Simulation summary

Calculations on La16WMo7O48 (space group Cm, monoclinic) with HSE06 hybrid DFT yield an enthalpy of formation of -2.95 eV/atom.